At the DFT (LDA) level, PbTl₂GeTe₂ in R3m, no. 160 shows a formation enthalpy of 0.0 eV per atom.